Calculated properties

HSE06-D3(BJ)//r2SCAN+rVV10 gives the reaction Ga(CH3)2* + H* → GaCH3* + CH4(g) (elimination from an adsorbed fragment; the group's CH3 leaves with the other site's H) at two bonded surface atoms (Ge-Ga(CH3)2 and Ge-H) on otherwise H-covered Ge(110) (1.36 nm² cell) (remark: not checked against measurements) a reaction energy including product desorption of 0.65 eV, an energy of reaction to the adsorbed products (desorption not included) of 0.46 eV and a desorption energy of the gaseous product of 0.19 eV. PBEsol on HSE06 geometries gives a Ni_Si center in 3C-SiC (3C polytype, charge -1, spin 3/2, about Td symmetry, nucleus: C with 4 Si at 1.88 to 1.90 Å, 4.76 Å from the atom with the most spin, mean of 12 alike) an isotropic ¹³C hyperfine coupling constant of 5.00 MHz, a ¹³C anisotropic hyperfine parameter b (A∥ = a + 2b) of 0.88 MHz and a Voronoi atomic spin population ρ of 0.023 electrons. HSE06 ΔSCF on r2SCAN+rVV10 geometries gives an O atom (in C3H9O4Si; bonded to O and Si; accepting an H bond from O) of the adsorbed product of the step O-SiHMe(OEt)* + O3 → O-SiMe(OEt)(OOOH)* (earlier: SiHMe(OEt)2 binds at O-H and loses OEt as EtOH) on α-cristobalite SiO2 (101) with silanol number αOH = 4.9 nm⁻² (single silanols) (at a coverage of 0.61/nm²) (remark: not checked against measurements; the product may have lower forms; less sure, as electrons probably drifted into a level that the hole pulls down) a BE(O 1s) − BE(O 1s, O bonded to O in O3 gas) of -2.84 eV. r2SCAN+rVV10//rev-vdW-DF2 predicts that the surface reaction ZrBr4* + SiI3* → ZrBr3* + SiBrI3* on an Si-terminated (021) slab of ZrSi2 (axes c < a < b) (remark: the same calculation in rev-vdW-DF2 missed its lab check; only an estimate, as no saddle converged; the top lies below the separated reactants or products) has an activation barrier with respect to the separately adsorbed reactants of 0.15 eV. r²SCAN gives aluminum-doped GaP (F-43m) with a dopant concentration of 7.7×10²⁰ atoms/cm³ (3.12% of the gallium replaced) (without spin-orbit coupling, periodic arrangement of neutral dopant atoms, undoped bulk r2SCAN cell dimensions) (remark: not checked against measurements) an energy shift of the top of the valence band on doping, with the cores of the host atoms lined up of -0.015 eV, a VBM spectral weight of 100 %, a VBM weight on Al of 0.4 %, a CBM shift upon doping, with host-core alignment of -0.010 eV, a spectral weight PKm(k) of the conduction band edge state of 99 % and an atom-projected weight of Al at the conduction band edge EC of 1.2 %. ωB97X-D3(BJ) gives the gas-phase protolysis Ti(N(CH3)2)3Cp + CH3OH → Ti(N(CH3)2)3(CH3O) + CpH a ΔS‡ (298 K, 1 bar, singlet path, vs. separated reactants) of -173.1 J/(mol K) and a ZPE contribution to ΔH‡ relative to the separated reactants on the singlet surface of -9.7 kJ mol⁻¹. optB88-vdW on rev-vdW-DF2 geometries predicts that an ordered monolayer of the amine C6H7N (R-NH2 → RNH2*, R = phenyl) on clean (100) facet of ZrN (remark: not checked against measurements; a small difference, which magnifies errors) has a reaction energy per additional molecule as coverage goes from 3.18 to 3.82 nm⁻² (negative if favourable) of -1.3 eV and a reaction energy per additional molecule as coverage goes from 3.82 to 4.77 nm⁻² (negative if favourable) of -0.6 eV. r2SCAN with a full core hole gives an O atom (neighbours Ga at 1.87 Å (which has 4 O), Zn at 2.01 Å (4 O), Zn at 2.06 Å (4 O), Zn at 2.12 Å (5 O)) in amorphous Ga-Zn oxide (Ga:Zn = 1:2) (defect-free, quenched sample 4, 1 eV broadening, energy scale calibrated to ZnO's measured peak) (remark: not checked against measurements; a learned potential made the glass) a cross section at the 1st of 3 maxima in the O K-edge NEXAFS spectrum of 1.30 Mb, a σ_peak (O K-edge, 2nd of 3 peaks) of 0.57 Mb and an O K-edge XANES peak cross-section (peak 3 of 3) of 0.56 Mb. r2SCAN on HSE06 geometries predicts that V_O-Ge_Y in cubic Y2O3 in No. 206 (charge 0, spin 1/2, on the Y site with 6 O at a mean 2.28 Å, about C1 symmetry, nucleus: O with 4 Y at 2.21 to 2.35 Å, 3.86 Å from the atom with the most spin) (remark: this charge is never the stable one; in a test radical the isotropic part was over 25% off the all-electron value) has a ¹⁷O isotropic hyperfine coupling constant of -12.9 MHz and an anisotropic part b of the ¹⁷O hyperfine interaction (A∥ = a_iso + 2b) of -3.03 MHz. r2SCAN+rVV10 predicts that Hf0.5Zr0.5O2 in the monoclinic P21/c structure, Sr content 3.12% of cation sites, oxygen-vacancy content 1.56% compensating and 1.56% uncompensated, per oxygen site (zero external stress, random alloy modelled by one Zr16Hf15SrO62 SQS) (remark: not checked against measurements) has a shortest pseudocubic lattice parameter of 5.113 Å, a second-longest pseudocubic lattice parameter of 5.219 Å and a longest cell edge in the pseudocubic setting of 5.274 Å. HSE06 ΔSCF on r2SCAN+rVV10 geometries gives a C atom (bonded to H and C, and to Hf of the surface) of intact adsorbed C2H2 on HfO2(-111) (monoclinic, hydroxylated, 2.3 terminal OH nm⁻² + 2.3 bridging OH nm⁻²) (at a coverage of 0.76/nm²) (remark: not checked against measurements; a bond of the surface opens) a C 1s BE shift (ref. C bound to H and C in C2H2 gas) of -3.65 eV. ωB97M-V/SMD//B3LYP-D4 with 12 explicit outer waters predicts that aqueous [Ba(C3H2O4)(H2O)6] (dodecahedral, singlet, ligand bound by 2 carboxyl O; ligand, in any protonation state: malonate) has a Σq_IAO(outer H2O) of -0.03 e. harmonic transition-state theory on RPBE//rev-vdW-DF2 predicts that AlHCl2* → AlHCl* + Cl*, Al/Cu-terminated η2-CuAl(001), axes b < c < a has a log₁₀ of the forward rate constant kf (s⁻¹) at 200 °C of 10.3, a log₁₀ of the forward rate constant kf (s⁻¹) at 300 °C of 10.8, a log₁₀ of the forward rate constant kf (s⁻¹) at 400 °C of 11.1, a log₁₀(k_−1/s⁻¹), reverse step, per site with θ = 1 for each reacting adsorbate, T = 300 °C of 8.6 and a log10 of the reactive sticking probability at 300 °C of 0.0. HSE06-D3(BJ)//r2SCAN+rVV10 gives the reaction O-H* + Zr(NEtMe)4 → O-Zr(NEtMe)3* + HNEtMe (first ligand exchange) on amorphous Ta2O5 with an areal OH density of 4.7 groups/nm² (surface supercell of 1.27 nm²) (remark: not checked against measurements; one patch of a glass that a learned potential made) a reaction energy with both reactants and products at infinite separation of -1.95 eV, a reaction energy ΔE, separated reactants → separated products, at the most favorable site found of -2.49 eV, a reaction energy excluding product desorption (separated reactants to adsorbed products) of -2.94 eV and a desorption energy of the gaseous product of 0.99 eV. rev-vdW-DF2 gives the reaction Hf(HN(CH3)2)(N(CH3)2)(NH2)* → Hf(N(CH3)2)(NH2)* + HN(CH3)2* on Hf/N-terminated HfN(100) (remark: this method puts whole depositions too far uphill) a ΔEr (each adsorbed species calculated separately) of -0.14 eV. rev-vdW-DF2//r2SCAN+rVV10 gives the reaction Mn* + PEt3(g) → Mn(PEt3)* at a top Mn atom (originally bonded to 5 Cl) on (10-14) MnCl2 (cell area 1.58 nm²) (remark: not checked against measurements) a reaction energy for uptake of the ligand of -1.34 eV. HSE06 gives In_Hf near the a-HfO2/a-InGaZn4O7 interface (d = 0.6 Å from interface 2 (a-HfO2 side), 7-coordinated by O, EF = EV of a-InGaZn4O7, reservoirs tetragonal In and hcp Hf) (remark: one site in one model; not converged with the cell's size; a hybrid's energy for a metal is a doubtful reference; not checked against measurements) an E^f (q = +1) of 6.02 eV, an E^f (q = 0) of 8.02 eV and an E^f (q = -1) of 9.01 eV. HSE06 on r2SCAN geometries gives a Ga atom (bonded to 4 O; 3.89 Å from the defect) at interstitial H (charge -1; as H on metal; nearest metals In at 1.8 Å, In at 2.1 Å, In at 3.1 Å, Ga at 3.3 Å and Ga at 3.3 Å) in non-crystalline In-Ga oxide of metal composition In:Ga = 1:1 (remark: such values missed their lab check; a learned potential made the glass; usually not the lowest form at this charge; includes a lasting rearrangement of the glass; the sign means little, as η is near 1) a ⁷¹Ga NMR quadrupolar coupling parameter C_Q of 16.9 MHz. r²SCAN predicts that As on Si's site near the interface of pseudomorphic Si0.75Ge0.25 on Si(001) (depth 2.0 Å in Si (interface 1), site coordinated by 4 Si) (remark: one site in one model; shallow levels aren't counted) has a charge state stable throughout the band gap of Si0.75Ge0.25 of 1 e. HSE06 on r2SCAN geometries gives a Ga atom (neighbours O at 1.79, 1.84, 1.86 and 1.90 Å; nearest metal Ga at 3.00 Å; 4.54 Å from the defect) at an O vacancy holding one H (charge 0; as H on metal; the missing O was bonded to 2 Ga and 1 Zn; nearest metals Ga at 1.6 Å, Ga at 1.9 Å, Zn at 2.3 Å, Ga at 3.0 Å and Ga at 3.3 Å) in amorphous Ga-Zn oxide (Ga:Zn = 5:1) (remark: a learned potential made the glass; this form is never the stable one in HSE06) a s-orbital spin population in the atom's PAW sphere of 0.004 electrons, a np↑ − np↓ within the atomic PAW sphere of 0.004 electrons and an on-site d spin population (PAW sphere) of 0.000 electrons. r²SCAN predicts that a vacancy of Si in ZrSiO4 in I41/amd (net spin 0 μB at charge -2 and 1 μB at charge -3, in a metastable form at charge -2) (remark: one charge is never the lowest (negative U); a lower electronic state was found; the carrier changes its orbital on the way; one vibration describes it poorly; such barriers missed their lab check, and real ones can be far lower) has a classical h⁺ capture barrier (CCD curve crossing, q_initial = -3) of 0.01 eV. PBE0-D3(BJ)/SMD//B3LYP-D4 with 12 explicit outer waters gives the aqueous equilibrium [Ni(C3H4N2)2(H2O)4]²⁺ + C3H4N2 ⇌ [Ni(C3H4N2)3(H2O)3]²⁺ + H2O (ligand, in any protonation state: imidazole) (remark: the same calculation in ωB97M-V/SMD missed its lab check; the method's mean absolute error on like measurements is 3.3 log units) a log10 of the association constant at 25 °C of 2.2. rev-vdW-DF2 gives an ordered monolayer of the alcohol C12H26O (R-OH → RO* + ½ H2, R = dodecyl) on clean (100) facet of TiN (2-molecule cell, 3.2 molecules/nm²) (remark: not checked against measurements) an average reaction energy per adsorbate (uncoated surface and gas as reference, negative = favourable) of -2.23 eV, an areal reaction energy ΔE/A (uncoated surface and gas as reference, ΔE < 0 favorable) of -7.1 eV/nm² and a WF of the uncoated surface of 3.18 eV. r²SCAN predicts that a Ga atom (bonded to 4 O; 3.16 Å from the defect) (the higher in shift of 2 such) at an O vacancy with two H 4.2 and 7.2 Å away (charge +2; as one H on metal and a hydroxyl; the missing O was bonded to 3 Ga; the metals nearest to the vacant site are Ga at 1.9 Å, Ga at 2.2 Å, Ga at 2.3 Å, Ga at 3.0 Å and Ga at 3.0 Å) in non-crystalline In-Ga oxide of metal composition In:Ga = 1:5 (remark: not checked against measurements; a learned potential made the glass; without the cell's charged background, about 0.2 eV higher per unit of positive charge; with the core hole its sign may differ) has an initial-state gallium 1s core-electron binding energy minus its mean value in the film without defects of 0.40 eV and a ΔEB(Ga 1s, initial state) with respect to the same site in the defect-free cell of -0.16 eV. HSE06 predicts that a Si vacancy with added H near the interface of pseudomorphic Si0.5Ge0.5 on Si(001) (3.4 Å deep in Si, measured from interface 1) (remark: one site in one model; not checked against measurements) has a passivation reaction energy relative to H2 molecules, with the Fermi level at Si0.5Ge0.5 midgap (negative if exothermic) of -0.72 eV. r²SCAN gives α-Ga2O3 (R-3c) with Ti on 6.25% of the Ga sites (2.6×10²¹ cm⁻³) (periodic array of neutral dopants, at the undoped r2SCAN lattice, site symmetry 1, no spin-orbit coupling) (remark: not checked against measurements; another form is close in energy, and other methods may prefer it) a mean energy of the third-lowest majority-spin Ti d level in the conduction band above the valence band edge of 6.87 eV, a bottom of the third-lowest majority-spin Ti d level in the conduction band (above the valence band edge) of 6.35 eV, a top of the third-lowest majority-spin Ti d level in the conduction band (above the valence band edge) of 7.89 eV, a fractional occupation of the third-lowest majority-channel Ti d state in the conduction band of 0.0 % and a share on Ti of the third-lowest majority-spin Ti d level in the conduction band of 45 %. r2SCAN on r2SCAN+rVV10 geometries gives a surface O atom (bonded to 2 Zr, and to Hf of the adsorbate; 0.2 Å below the adsorbate-free surface's top heavy atom; O-Zr 2.05 to 2.13 Å, O-adsorbate Hf 2.04 Å; one of 2 alike) beside the adsorbed product of the step O-H* + O-Hf(C5H5)(NMe2)2* → (O)2Hf(C5H5)(NMe2)* + HNMe2 (earlier: HfCp(NMe2)3 binds at O-H and loses NMe2 as HNMe2) on hydroxylated monoclinic ZrO2 (001) facet with 7.5 μ-OH groups per nm² (at a coverage of 0.93/nm²) (remark: the product may have lower forms) a Bader atomic charge q(O) in the electronic ground state of -1.27 e, an O Bader charge (core-hole state, incl. hole charge) of -0.79 e and a difference between the highest and lowest initial-state O 1s shifts of like atoms of 0.12 eV. r²SCAN gives a Mg_Hf center in HfB2 in No. 191 a QTAIM atomic charge q(Mg) of 1.69 e, a magnetic moment on the Mg atom of 0 μ_B, a relaxation volume ΔV_rel of -1.0 Å3, a closest Mg-B contact of 2.50 Å and a closest Mg-Hf contact of 3.12 Å. RPBE//rev-vdW-DF2 gives Ru(acac) adsorbed on Al/Ru-terminated RuAl(110) (acac: acetylacetonate) (remark: the same calculation in rev-vdW-DF2 missed its lab check) a formation energy referenced to solid Ru and gas-phase CH4, H2O and H2 of 7.25 eV. transition-state theory on HSE06-D3(BJ)//r2SCAN+rVV10 gives the reaction O-H* + InCp → O-In* + CpH (first ligand exchange) on OH-functionalized amorphous InGaZnO4 (6.9 groups/nm²) (simulation cell of area 1.16 nm²) (remark: r2SCAN+rVV10 missed its lab check on barriers; a higher saddle may lie on the way; one patch of a glass that a learned potential made) a log10 of the reaction rate per free site (s⁻¹) from the gas phase at 1 Torr and 100 °C of 4.5, a log10 of the reaction rate per free site (s⁻¹) from the gas phase at 1 Torr and 200 °C of 3.9, a log10 of the reaction rate per free site (s⁻¹) from the gas phase at 1 Torr and 300 °C of 3.5, a log10 of the reaction rate per free site (s⁻¹) from the gas phase at 1 Torr and 400 °C of 3.2, a log10 of the rate constant (s⁻¹) for reaction from the adsorbed state at 100 °C of 4.8 and a log10 of the rate constant (s⁻¹) for reaction from the adsorbed state at 200 °C of 6.6. rev-vdW-DF2//r2SCAN+rVV10 predicts that the removal of one surface atom as SiBr4(g) on rearranged bare (0001) surface of β-Si3N4 after bromine replaces 2.0 nitrogen atoms per square nanometer in a ratio of 3 Br to one N (cell area 1.50 nm²) (remark: not checked against measurements; a rebuilt layer, which a real surface needn't reach; an upper bound) has a lowest-energy removal cost among the sites examined, any ligands taken off the surface of 8.84 eV. DD-r2SCAN gives La_Al-Cl_O in sapphire (Al2O3) (lowest formation energy configuration for each q) (remark: not checked against measurements) a P_min (q = +1, EF at VBM), lowest principal value of the elastic dipole tensor Pij (P > 0 for expansion) of 38.5 eV, an elastic dipole tensor, middle principal component, q = +1, EF at VBM, positive if the defect expands the lattice of 52.3 eV and a maximum principal elastic dipole, charge +1, EF − E_VBM = 0 (positive for expansion) of 57.7 eV.